Within transition-state theory with Eckart tunneling on ωB97M-V//ωB97X-D3(BJ), the gas-phase ligand exchange Rh(EtCp)(chd) + AlCl3 → Rh(chd)Cl + Al(EtCp)Cl2 (chd: 1,3-cyclohexadiene) (remark: not checked against measurements; in ωB97M-V at 300 °C it's limited by the products' separation, so only an upper bound; overstated, as the saddle lies below the reactants) is found to have a log10 P_rxn (per collision, T = 100 °C, high-pressure limit) of -18.0, a log10 P_rxn (per collision, T = 200 °C, high-pressure limit) of -13.9, a log10 P_rxn (per collision, T = 300 °C, high-pressure limit) of -11.3 and a log10 P_rxn (per collision, T = 400 °C, high-pressure limit) of -9.5. the gas-phase abstraction Pt(acac)2 + NH2 → Pt(CH3C(O)CHC(CH2)O)(acac) + NH3 (acac: acetylacetonate) was studied in transition-state theory with Eckart tunneling on ωB97M-V//ωB97X-D3(BJ) (remark: not checked against measurements), where its log10 P_rxn (per collision, T = 100 °C, high-pressure limit) equals -6.9, its log10 P_rxn (per collision, T = 200 °C, high-pressure limit) equals -6.3, its log10 P_rxn (per collision, T = 300 °C, high-pressure limit) equals -5.9 and its log10 P_rxn (per collision, T = 400 °C, high-pressure limit) equals -5.6. Within transition-state theory with Eckart tunneling on ωB97M-V//ωB97X-D3(BJ), the vapor-phase oxidative addition (OA) step IrH(PF3)3 + SiH2Cl2 → IrH(SiH2Cl)Cl(PF3)3 (remark: this method missed its lab check on rates; may be far slower at low pressure) is found to have a log10 P_rxn (per collision, T = 100 °C, high-pressure limit) of -9.0, a log10 P_rxn (per collision, T = 200 °C, high-pressure limit) of -8.6, a log10 P_rxn (per collision, T = 300 °C, high-pressure limit) of -8.3 and a log10 P_rxn (per collision, T = 400 °C, high-pressure limit) of -8.1. Within transition-state theory with Eckart tunneling on ωB97M-V//ωB97X-D3(BJ), the vapor-phase oxidative addition (OA) step RhCl(CO) + HBr → RhHBrCl(CO) (remark: this method missed its lab check on rates; needs a change of spin, so may be far slower; may be far slower at low pressure; a path in another spin may be far faster) is found to have a common logarithm of the high-pressure-limit reaction probability per collision at 100 °C on the triplet potential energy surface of -5.6, a common logarithm of the high-pressure-limit reaction probability per collision at 200 °C on the triplet potential energy surface of -4.9, a common logarithm of the high-pressure-limit reaction probability per collision at 300 °C on the triplet potential energy surface of -4.4 and a common logarithm of the high-pressure-limit reaction probability per collision at 400 °C on the triplet potential energy surface of -4.1. the homogeneous gas-phase protolytic reaction between TaFI4 and HF producing TaF2I3 and HI was studied in transition-state theory with Eckart tunneling on ωB97M-V//ωB97X-D3(BJ) (remark: this method missed its lab check on rates), where its log10 P_rxn (per collision, T = 100 °C, high-pressure limit) equals -4.1, its log10 P_rxn (per collision, T = 200 °C, high-pressure limit) equals -4.1, its log10 P_rxn (per collision, T = 300 °C, high-pressure limit) equals -4.0 and its log10 P_rxn (per collision, T = 400 °C, high-pressure limit) equals -3.9. Within transition-state theory with Eckart tunneling on ωB97M-V//ωB97X-D3(BJ), gas-phase protolytic ligand exchange between SnCl4 and (CH3)2NNH2 forming Sn(CH3N(CH3)NH)Cl3 and HCl (remark: this method missed its lab check on rates) is found to have a log10 P_rxn (per collision, T = 100 °C, high-pressure limit) of -12.4, a log10 P_rxn (per collision, T = 200 °C, high-pressure limit) of -10.9, a log10 P_rxn (per collision, T = 300 °C, high-pressure limit) of -10.0 and a log10 P_rxn (per collision, T = 400 °C, high-pressure limit) of -9.3. Within transition-state theory with Eckart tunneling on ωB97M-V//ωB97X-D3(BJ), the gas-phase protolysis SiH(N(CH3)2)3 + CH3SH → SiH(N(CH3)2)2(SCH3) + HN(CH3)2 (remark: this method missed its lab check on rates; part of the path wasn't followed, so the barrier may be higher) is found to have a log10 P_rxn (per collision, T = 100 °C, high-pressure limit) of -16.3, a log10 P_rxn (per collision, T = 200 °C, high-pressure limit) of -14.1, a log10 P_rxn (per collision, T = 300 °C, high-pressure limit) of -12.7 and a log10 P_rxn (per collision, T = 400 °C, high-pressure limit) of -11.7. Within transition-state theory with Eckart tunneling on ωB97M-V//ωB97X-D3(BJ), V(N(CH3)2)4 + CH3 → V(CH3NCH2)(N(CH3)2)3 + CH4 (gas-phase abstraction) (remark: not checked against measurements) is found to have a log10 P_rxn (per collision, T = 100 °C, high-pressure limit) of -7.5, a log10 P_rxn (per collision, T = 200 °C, high-pressure limit) of -6.8, a log10 P_rxn (per collision, T = 300 °C, high-pressure limit) of -6.3 and a log10 P_rxn (per collision, T = 400 °C, high-pressure limit) of -5.9. Within transition-state theory with Eckart tunneling on ωB97M-V//ωB97X-D3(BJ), the gas-phase abstraction pathway from MoCl4 + GeH3 to MoCl3 + GeH3Cl (remark: not checked against measurements; overstated, as the saddle lies below the reactants) is found to have a log10 P_rxn (per collision, T = 100 °C, high-pressure limit) of -0.8, a log10 P_rxn (per collision, T = 200 °C, high-pressure limit) of -1.6, a log10 P_rxn (per collision, T = 300 °C, high-pressure limit) of -2.1 and a log10 P_rxn (per collision, T = 400 °C, high-pressure limit) of -2.4. the gas-phase ligand exchange Rh(hfac)(CO)2 + SiH2Cl2 → RhCl(CO)2 + SiH2ClOC(CF3)(CHC(CF3)(O)) (hfac: hexafluoroacetylacetonate) was studied in transition-state theory with Eckart tunneling on ωB97M-V//ωB97X-D3(BJ) (remark: not checked against measurements; a lower saddle may exist), where its log10 P_rxn (per collision, T = 100 °C, high-pressure limit) equals -18.6, its log10 P_rxn (per collision, T = 200 °C, high-pressure limit) equals -16.0, its log10 P_rxn (per collision, T = 300 °C, high-pressure limit) equals -14.2 and its log10 P_rxn (per collision, T = 400 °C, high-pressure limit) equals -13.0. the gas-phase abstraction Al(CH3CH(CH3)O)(CH3)2 + O → Al(CH3CH(CH2)O)(CH3)2 + OH was studied in transition-state theory with Eckart tunneling on ωB97M-V//ωB97X-D3(BJ) (remark: in ωB97M-V at 300 °C it's limited by collisions, so only an upper bound; overstated, as the saddle lies below the reactants; the pair may be trapped as a complex), where its log10 P_rxn (per collision, T = 100 °C, high-pressure limit) equals 0.0, its log10 P_rxn (per collision, T = 200 °C, high-pressure limit) equals 0.0, its log10 P_rxn (per collision, T = 300 °C, high-pressure limit) equals 0.0 and its log10 P_rxn (per collision, T = 400 °C, high-pressure limit) equals 0.0. the gas-phase silylation Ru(CH2CHCH2)2(cod) + SiH4 → Ru(CH2CHCH2)(SiH3)(cod) + CH3CHCH2 (cod: 1,5-cyclooctadiene) was studied in transition-state theory with Eckart tunneling on ωB97M-V//ωB97X-D3(BJ) (remark: not checked against measurements; part of the path wasn't followed, so the barrier may be higher), where its log10 P_rxn (per collision, T = 100 °C, high-pressure limit) equals -14.0, its log10 P_rxn (per collision, T = 200 °C, high-pressure limit) equals -11.8, its log10 P_rxn (per collision, T = 300 °C, high-pressure limit) equals -10.3 and its log10 P_rxn (per collision, T = 400 °C, high-pressure limit) equals -9.3.